1. 8-cation-layer CeO2(110) slab (fluorite, Fm-3m) in vacuum, with 2 HCl taken up on each face per 42 Å² cell: r2SCAN+rVV10 (remark: not checked against measurements; sensitive to the arrangement of H) layer-resolved ECoN, cation layer 1 from the higher-E_vac surface 6.5, layer-resolved ECoN, cation layer 2 from the higher-E_vac surface 7.8, layer-resolved ECoN, cation layer 3 from the higher-E_vac surface 8.0, layer-resolved ECoN, cation layer 4 from the higher-E_vac surface 8.0, layer-resolved ECoN, cation layer 5 from the higher-E_vac surface 8.0, layer-resolved ECoN, cation layer 6 from the higher-E_vac surface 8.0
2. a free-standing (201) film of 8 cation layers cut from antipolar orthorhombic (Pbca) HfO2, indexed on a 10.0 × 5.2 × 5.0 Å cell, with 3 H2O taken up on each face per 74 Å² cell: r2SCAN+rVV10 (remark: not checked against measurements; sensitive to the arrangement of H) layer-resolved ECoN, cation layer 1 from the higher-E_vac surface 5.7, layer-resolved ECoN, cation layer 2 from the higher-E_vac surface 6.8, layer-resolved ECoN, cation layer 3 from the higher-E_vac surface 6.8, layer-resolved ECoN, cation layer 4 from the higher-E_vac surface 6.9, layer-resolved ECoN, cation layer 5 from the higher-E_vac surface 6.9, layer-resolved ECoN, cation layer 6 from the higher-E_vac surface 6.8
3. a free-standing (110) film of 6 cation layers cut from tetragonal (P42/nmc) ZrO2, indexed on a 3.6 × 3.6 × 5.2 Å cell, with 1 × (3 O replaced by 2 N) on each face per 26 Å² cell: r2SCAN+rVV10 (remark: not checked against measurements; it may have no barrier to the lower form; only metastable) effective coordination number (ECoN) of cation layer 1, counted from the surface (average of the two surfaces) 4.9, effective coordination number (ECoN) of cation layer 2, counted from the surface (average of the two surfaces) 6.2, effective coordination number (ECoN) of cation layer 3, counted from the surface (average of the two surfaces) 6.6